monoclinic Rb3As2 (space group #15)
functional: DFT (r2SCAN)
shortest interatomic distance: 2.404 Å

monoclinic GaIn2ScN4 (space group #8)
functional: DFT (r2SCAN)
shortest interatomic distance: 2.152 Å

Ge5Te6 (space group C2/m)
functional: DFT (r2SCAN)
shortest interatomic distance: 2.808 Å

monoclinic Sn5BaTe6 (space group #12)
functional: DFT (r2SCAN)
shortest interatomic distance: 3.095 Å

In2Al3N5 (space group C2)
functional: hybrid DFT (HSE06)
shortest interatomic distance: 1.886 Å

Hf2Se3 (space group P21/m)
functional: DFT (r2SCAN)
shortest interatomic distance: 2.637 Å

double perovskite NbLuSr2O6
functional: hybrid DFT (HSE06)
shortest interatomic distance: 1.985 Å

CsCdInP2 (space group C2/m)
functional: hybrid DFT (HSE06)
shortest interatomic distance: 2.556 Å

monoclinic Pd7MgSb2As2 (space group #12)
functional: DFT (r2SCAN)
shortest interatomic distance: 2.433 Å

Sr2Cu2HfSe5 (space group C2/m)
functional: DFT (r2SCAN)
shortest interatomic distance: 2.412 Å

monoclinic BiO2 (space group #15)
functional: DFT (r2SCAN)
shortest interatomic distance: 2.090 Å

CaAuGa (space group C2/m)
functional: DFT (r2SCAN)
shortest interatomic distance: 2.586 Å

monoclinic Sc6PAs5 (space group #12)
functional: DFT (r2SCAN)
shortest interatomic distance: 2.688 Å

In6P2As3Sb (space group P2/m)
functional: DFT (PBEsol)
shortest interatomic distance: 2.743 Å

monoclinic In2Ni2Sr (space group #12)
functional: DFT (r2SCAN)
shortest interatomic distance: 2.437 Å

Au4Cu2Zn3 (space group C2/m)
functional: DFT (r2SCAN)
shortest interatomic distance: 2.640 Å

LaBiO4 (space group C2/c)
functional: hybrid DFT (HSE06)
shortest interatomic distance: 2.014 Å

IrInO4 (space group P2/c)
functional: DFT (r2SCAN)
shortest interatomic distance: 1.910 Å

monoclinic Ba2GeNAs (space group #11)
functional: hybrid DFT (HSE06)
shortest interatomic distance: 1.838 Å

monoclinic Ag2TeS3 (space group #9)
functional: hybrid DFT (HSE06)
shortest interatomic distance: 2.343 Å

monoclinic Al3Rh7 (space group #12)
functional: DFT (r2SCAN)
shortest interatomic distance: 2.483 Å

monoclinic Al3Ag4 (space group #12)
functional: DFT (PBEsol)
shortest interatomic distance: 2.722 Å

(110) tetragonal MgCN2 surface (space group #122), 15.8 Å thin film
functional: hybrid DFT (HSE06)
shortest interatomic distance: 1.186 Å

monoclinic ZnCd5O6 (space group #12)
functional: DFT (r2SCAN)
shortest interatomic distance: 2.147 Å

monoclinic Sn3RhCa3 (space group #12)
functional: DFT (r2SCAN)
shortest interatomic distance: 2.636 Å

monoclinic Pt8Fe2Mn (space group #12)
functional: DFT (r2SCAN)
shortest interatomic distance: 2.642 Å

monoclinic Hg2CdSe3 (space group #9)
functional: DFT (r2SCAN)
shortest interatomic distance: 2.655 Å

Sc8AgGa2 (space group C2/m)
functional: DFT (PBEsol)
shortest interatomic distance: 2.741 Å

monoclinic Pt2Rh2Ti3 (space group #12)
functional: DFT (r2SCAN)
shortest interatomic distance: 2.567 Å

monoclinic AuPdCa2 (space group #11)
functional: DFT (r2SCAN)
shortest interatomic distance: 2.810 Å

monoclinic FeMgF4 (space group #15)
functional: DFT (r2SCAN)
shortest interatomic distance: 1.969 Å

monoclinic Mo2P3As (space group #8)
functional: DFT (r2SCAN)
shortest interatomic distance: 2.192 Å